First-principles data

Compound	System	Theory	Remark	Switching barrier [meV per 4-atom cell]
monolayer PbGeSSe in the SnS structure (Ge, S above, Pb, Se below)	coherent reversal path at constant lattice	LDA	not checked against measurements	161.67